First-principles data

At the HSEsol level, AlCaSr2O4F [P4/mbm] shows a cell volume per atom of 13.0 Å³ per atom.